## Ga2AlAsSe3 (Cm), Sn substituting for Al, 1 in 6
DFT (LDA) results
remark: doubtful: it includes the strain energy of another functional's geometry
substitutional energy: 2.00 eV